Calculated properties

According to HSE06 ΔSCF on r²SCAN geometries, the Zr_Si–Oᵢ pair in quartz (silicon(IV) oxide) (P3₂21, #154) (charge -2, atom: O with 1 Si at 1.71 Å and 1 Zr at 1.96 Å, part of the defect) (remark: such values missed their lab check) has a change in oxygen 1s binding energy from its perfect-crystal value of -4.74 eV.

At the one-shot HSE06 on r²SCAN+rVV10 orbitals and geometries level, a free-standing (001) film of 6 cation layers cut from θ (C2/m) Al2O3 (indexed on a 11.8 × 2.9 × 5.6 Å cell, 2×1 cell, with 1 × (O added as a peroxide) on each face per 34 Å² cell) (remark: not checked against measurements; the k-mesh can miss a band edge) shows an ionization energy averaged over both surfaces of 7.75 eV, an electron affinity χ (two-surface average) of 2.60 eV and a theoretical E_gap (counting any surface states) of 5.2 eV.

According to DFT (r2SCAN), Al-doped monoclinic Hf₀.₅Zr₀.₅O₂ (P21/c) with Al on 6.25% of cation sites and charge-compensating vacancies on 1.56% of O sites (cell and ions relaxed to zero stress, single Hf₁₅Zr₁₅Al₂O₆₃ SQS cell) (remark: not checked against measurements) has an energy above the polar orthorhombic phase (Pca2_1) of -50.0 meV per formula unit.

At the DFT (r2SCAN) level, H interstitial in amorphous In-Ga-Zn-O (In:Ga:Zn = 1:4:1) (in charge state -1, bonded as H–O(Ga)2 with O–Ga distances 1.90, 2.00 Å, next O 2.15 Å from H) (remark: a learned potential made the glass; this method's wavenumbers just missed their lab check) shows a harmonic O–H bond-stretching wavenumber of 3741 cm^-1, a R_O-H of 0.963 Å and a net charge on H by Bader partitioning of 0.58 e.

At the r²SCAN+rVV10 level, the 16-formula-unit anatase TiO₂ cell containing 1 substitutional Ga_Ti and 1 interstitial H_i (lowest-energy configuration found, zero stress) (remark: this method missed its lab check; the rutile cell can't hold a distortion that may lower it; these methods wrongly put other TiO2 phases below rutile) shows an energy with the rutile phase taken as zero of 18.0 meV per formula unit.

According to DFT (r2SCAN), an O atom (bonded to 3 In and 1 Ga; 3.02 Å from the defect) at an O vacancy holding one H (charge -1; as H on metal; the missing O was bonded to 3 In; nearest metals In at 1.8 Å, In at 1.9 Å, In at 2.1 Å, Ga at 3.5 Å and In at 3.7 Å) in amorphous InGaZnO_x (In/Ga/Zn molar ratio 3/1/1) (remark: such values missed their lab check; a learned potential made the glass; it may ionize in a larger cell; metals trap two of the electrons, and in HSE06 such forms are almost never as stable as charge +1) has a ¹⁷O quadrupolar coupling constant C_Q of -2.88 MHz and an EFG tensor asymmetry of 0.29.

At the DFT (r2SCAN) level, an O atom (bonded to 3 In and 1 Zn; 3.37 Å from the defect) at an O vacancy holding two H (charge 0; as two H on metals; the missing O was bonded to 2 In and 1 Ga; nearest metals Ga at 1.9 Å, In at 2.0 Å, In at 2.5 Å, Zn at 3.1 Å and Ga at 3.4 Å) in InGaZnO₄ quenched into the amorphous state at 3 K ps⁻¹ (remark: such values missed their lab check; a learned potential made the glass) shows a ¹⁷O quadrupolar coupling constant C_Q of 2.61 MHz and an EFG tensor asymmetry of 0.76.

At the ωB97X-D3(BJ) level, the vapor-phase ligand metathesis of Nb(CH₃O)₅ with AlH₃ giving NbH(CH₃O)₄ and AlH₂(CH₃O) shows a ΔS of reaction at 1 bar and 298 K of 28.0 J/(mol K) and a ΔZPE of reaction of 5.9 kJ/mol.

According to r²SCAN+rVV10//rev-vdW-DF2, a (110) slab of titanium monosilicide (TiSi) (Pnma, #62) (outer planes as cut: Ti/Ti/Si/Si at depths of 0.0/0.5/0.9/1.2 Å, axes: 6.5 × 3.6 × 5.0 Å) (remark: not checked against measurements) has a surface energy per unit area (at mid-range chemical potentials) of 2.6 J/m².

According to HSE06-D3(BJ)//r²SCAN+rVV10, the reaction N-H* + Ru(EtCp)(NC4H4) → N-Ru(EtCp)* + pyrrole (Ru(EtCp)(NC4H4) = (ethylcyclopentadienyl)(pyrrolyl)ruthenium) on AlN(0001) slab in which three of every four top aluminum atoms carry NH₂ and the fourth carries NH₃ (surface cell area 1.00 nm²) (remark: not checked against measurements; other bonds change too; the polar slab has an unscreened field) has a reaction energy with the products still adsorbed, referenced to the separated reactants of 0.84 eV, an overall energy change of reaction from isolated reactants to isolated products of 1.41 eV and an energy of desorption of the volatile product of 0.57 eV.

At the r²SCAN+rVV10//rev-vdW-DF2 level, H atom transfer from adsorbed AlH₃F to the Al-terminated Al₃Ta(110) surface, leaving AlH₂F* (remark: the same calculation in rev-vdW-DF2 missed its lab check; only an estimate, as no saddle converged; the top lies below the separated reactants or products) shows an E_TS − E_IS, with the adsorbed reactant as initial state of -0.01 eV.

At the CCSD(T)//ωB97X-D3(BJ) level, the gas-phase dissociative electron attachment e⁻ + SiH3(OtBu) → SiH2(OtBu)⁻ + H (remark: not checked against measurements) shows a thermochemical threshold E_th(0 K) of 2.67 eV.

At the DFT (r2SCAN) level, an O atom (of a hydroxyl; neighbours Ga at 2.00 Å (which has 6 O), Ga at 2.00 Å (5 O), Ga at 2.32 Å (5 O); H at 1.006 Å; 1.01 Å from the defect) at interstitial H (charge +1; as a hydroxyl; nearest metals Ga at 2.4 Å, Ga at 2.5 Å, Ga at 2.6 Å, Ga at 2.6 Å and Ga at 2.7 Å) in a-Ga₂O₃ (remark: such values missed their lab check; a learned potential made the glass) shows a ¹⁷O quadrupolar coupling constant C_Q of -3.11 MHz and an EFG tensor asymmetry of 0.33.

At the LAK ΔSCF on r²SCAN geometries level, an In atom (neighbours O at 2.15, 2.18, 2.19, 2.26 and 2.43 Å; H at 1.77 Å; nearest metal Zn at 3.10 Å; 1.77 Å from the defect) at interstitial H (charge -1; as H on metal; nearest metals In at 1.8 Å, Ga at 2.4 Å, Zn at 2.6 Å, Zn at 2.7 Å and Ga at 3.3 Å) in amorphous InGaZnO_x (In/Ga/Zn molar ratio 1/1/4) (remark: not checked against measurements; a learned potential made the glass; usually not the lowest form at this charge; without the cell's charged background, about 0.2 eV higher per unit of positive charge) shows a ΔBE(In 3d) relative to the In mean in the defect-free film of -0.24 eV.

According to RPBE//rev-vdW-DF2, scission of surface-bound Al(C₂H₅)I₂ into surface-bound AlI₂ and C₂H₅ on the Al/Sc termination of Al₃Sc(111) (remark: this method puts whole depositions too far uphill) has a reaction energy at infinite separation of the adsorbed species of 0.56 eV.

At the PBE0-D3(BJ)//ωB97X-D3(BJ) level, the vapor-phase reaction of Rh(acac)(CO) with SiH₂Cl₂ to form the oxidative-addition product RhH(SiHCl₂)(acac)(CO) (acac: acetylacetonate) (remark: the same calculation in ωB97M-V missed its lab check on transition metals' reaction enthalpies) shows an enthalpy of reaction at 298 K of -186.4 kJ/mol.

At the hybrid DFT (HSE06) level, the point defect V_Si in zinc-blende Si₀.₅Ge₀.₅ (an ordered alloy, charge -2, spin 1, about C3v symmetry, nucleus: Ge with 4 Si at 2.40 to 2.41 Å, 4.1 Å from the atom with the most spin, mean of 3 alike) (remark: the ground state is unsure; the isotropic part lacks core polarization) shows an a_iso(⁷³Ge) of -3.91 MHz and an anisotropic ⁷³Ge hyperfine coupling constant b (A∥ = a + 2b) of -0.72 MHz.

According to CCSD(T)//PBE0-D3(BJ), the gas-phase reaction CuCl(PH3) → CuCl + PH3 has a ΔH_diss(298 K) of the bond of 178.1 kJ/mol.

At the r²SCAN-D4//PBE0-D3(BJ) level, the gas-phase reaction V(NMe2)4 + H2O → V(NMe2)3(OH) + HNMe2 (remark: not checked against measurements) shows a reaction enthalpy at 298 K of -28.1 kJ/mol.

At the r²SCAN ΔSCF on r²SCAN+rVV10 geometries level, a C atom (bonded to 3 H and C; one of 4 alike) of intact adsorbed SiH3(NiPr2) on clean (110)-oriented RuAl surface (coverage = 1.00/nm2) (remark: not checked against measurements; at best metastable, as a reacted form is lower; the hole is probably overscreened in this small cell) shows a vacuum-referenced C 1s binding-energy shift (work function of the adsorbate-free surface added) vs. gas-phase SiH₃(NiPr₂) (C bonded to 3 H and C) of -0.61 eV and a final-state contribution to the C 1s core-level shift relative to C bonded to 3 H and C in gas-phase SiH₃(NiPr₂) after adding the work function of the adsorbate-free surface of -1.63 eV.

At the DFT (PBEsol) level, theta-dinickel silicide (r2SCAN-relaxed structure) (remark: the lattice has imaginary phonons at 295 K in one or more functionals) shows an average Fermi velocity of 5.10 ×10⁵ m/s.

At the optB88-vdW//rev-vdW-DF2 level, CHCHCHCCH adsorbed on Si-terminated MnP-type RhSi(011) (axes b < a < c) (remark: the same calculation in rev-vdW-DF2 missed its lab check) shows an energy of formation from CH₄(g) and H₂(g) of 6.19 eV.

According to r²SCAN+rVV10, Mg-substituted wurtzite AlN, 12.5% on cation sites, with 4.17% of N sites vacant to compensate (zero external stress, random alloy modelled by one Al₄₂Mg₆N₄₆ SQS, no domain walls) (remark: not checked against measurements) has an elastic constant C11 of 337 GPa, an elastic constant C12 of 128 GPa, an elastic constant C13 of 104 GPa, an elastic constant C33 of 297 GPa and an elastic constant C44 of 102 GPa.

At the transition-state theory on HSE06-D3(BJ)//r²SCAN+rVV10 level, the reaction O-H* + Mo(NtBu)2(NMe2)2 → O-Mo(NtBu)2(NMe2)* + HNMe2 (Mo(NtBu)2(NMe2)2 = bis(tert-butylimido)bis(dimethylamido)molybdenum) on native oxide of tungsten, modeled as amorphous WO₃ with 4.1 OH per nm² (1.46 nm² periodic slab, gas held at 10 Pa) (remark: r2SCAN+rVV10 missed its lab check on sticking probabilities; an upper limit; no saddle was found; one patch of a glass that a learned potential made) shows a log10 of the reactive uptake coefficient at 250 °C of 0.0.

At the r²SCAN on r²SCAN+rVV10 geometries level, reacted SiH(NMe2)3 (split into C4H13N2Si (on Si) and C2H6N (on Si)) on unpassivated silicon (100) in the p(2×2) tilted-dimer structure (coverage = 0.85/nm2) (remark: other products may be lower) shows an adsorption-induced vacuum level shift ΔE_vac (relative to the surface without adsorbate) of -1.47 eV.

According to r²SCAN+rVV10, a free-standing (011) film of 8 cation layers cut from polar orthorhombic (Pca21) HfO2 (polar axis c, with 1 × (F⁻ added on the positive face and H⁺ added on the negative face) per 37 Å² cell) (remark: not checked against measurements) has a surface energy per unit area (mean of both faces, relative to the crystal and free HF at 0 K) of 1.4 J/m², a formation energy relative to monoclinic P21/c bulk and gas-phase HF at 0 K of 435.9 meV per cation and an energy of the parent bulk crystal relative to the bulk monoclinic (P21/c) phase of 44.8 meV per cation.

At the ωB97M-V//ωB97X-D3(BJ) level, gaseous B(CO)⁺ (cation of: carbonylboron) shows a ground-state 2S + 1 value of 1.

According to TASK on r²SCAN geometries, β-Ga₂O₃ (C2/m) with substitutional Br_O at a concentration of 3.2×10²¹ cm⁻³ (5.56% of O sites) (periodic array of neutral dopants, site beside 3 Ga (1 of them tetrahedral), at the undoped r2SCAN lattice, no spin-orbit coupling) (remark: not checked against measurements; forms that distort the whole host were lower) has a Fermi energy measured from the bottom of the conduction band in the dopant-free host with as many added electrons and a uniform neutralizing background of 1.837 eV.

At the transition-state theory on HSE06-D3(BJ)//r²SCAN+rVV10 (no better than guessing on published processes) level, the initial uptake of AsH3 with no inhibitor on hydrogen-terminated silicon (100) (2×1, one hydrogen per dimer atom) compared to amorphous SiO₂ with 4.1 OH groups per square nanometer (partial pressure of the precursor: 10 Pa) (remark: r2SCAN+rVV10 missed its lab check on sticking probabilities; first steps on ideal surfaces, not a film's selectivity; one patch of a glass that a learned potential made; the limits are for a further step that takes 1 s or no time; the slab has a lower form; this approach missed its lab check on selectivity) shows a lower bound of the common logarithm of the H-terminated Si to SiO₂ uptake-rate ratio at T = 400 °C of 2.2, a lower bound of the common logarithm of the H-terminated Si to SiO₂ uptake-rate ratio at T = 500 °C of 1.5, a lower bound of the common logarithm of the H-terminated Si to SiO₂ uptake-rate ratio at T = 600 °C of 0.1, an upper bound on log10 of the ratio of the uptake rate on H-terminated Si to that on SiO₂ at 400 °C of 6.7, an upper bound on log10 of the ratio of the uptake rate on H-terminated Si to that on SiO₂ at 500 °C of 5.5 and an upper bound on log10 of the ratio of the uptake rate on H-terminated Si to that on SiO₂ at 600 °C of 5.1.

At the scalar-relativistic r²SCAN level, an isolated pair of neutral Ga and Tc atoms (lowest electronic state found, the interaction energy over the bare nuclei's repulsion) (remark: not checked against measurements; r2SCAN's free Tc atom has a configuration that isn't the lowest in CCSD(T)) shows a screening function Φ(R = 1.6 Å) of 0.000680, a screening function Φ(R = 1.8 Å) of 0.000139, a screening function Φ(R = 2 Å) of -0.000125 and a screening function Φ(R = 2.2 Å) of -0.000235.

At the harmonic transition-state theory on r²SCAN+rVV10//rev-vdW-DF2 level, the reaction NH3* + O* → NH2* + OH* on Rh(111) precovered with 9.9 O per nm² (1.01 nm² cell) (remark: the same calculation in rev-vdW-DF2 missed its lab check on clean surfaces' barriers; the layer rearranges into a higher form than its reference, and a lower one may exist; the search may have missed a lower arrangement of the layer; the slab's lower magnetic state isn't used) shows a log10(k_f/s⁻¹) at 200 °C, per site at unit coverages of -0.4, a log10(k_f/s⁻¹) at 300 °C, per site at unit coverages of 2.0, a log10(k_f/s⁻¹) at 400 °C, per site at unit coverages of 3.7 and a log₁₀(k_−1/s⁻¹), reverse step, per site with θ = 1 for each reacting adsorbate, T = 300 °C of 6.5.

According to r²SCAN+rVV10, the reaction O-H* + MoOF4 → O-MoOF3* + HF on native copper oxide modeled as Cu₂O(100) with 5.6 bridging OH nm⁻² (surface cell area 1.43 nm²) (remark: this method missed its lab check on barriers; a lower path may exist) has an E_TS − E(separated reactants) of -1.14 eV.